DFT results

Co4Al3Ge (space group #47) / r²SCAN / magnetization M: 0.00 μB per atom
CuV5O12 (space group #5) / r²SCAN (remark: the magnetic order is undecided) / magnetization M: 0.11 μB per atom
spinel ZnSc2O4 / r²SCAN / magnetization M: 0.00 μB per atom
Cd2ZnO3 (space group #44) / HSE06 / magnetization M: 0.00 μB per atom
Be2Ge2SbP3 (space group C2) / r²SCAN / magnetization M: 0.00 μB per atom
Sr16Y7AlTa8O48 (space group #87) / r²SCAN / magnetization M: 0.00 μB per atom
Cu7V6O19 (space group #2) / r2SCAN+U / magnetization M: 0.00 μB per atom
ditungsten nitride (W2N) (space group #194) / r2SCAN+rVV10 / magnetization M: 0.00 μB per atom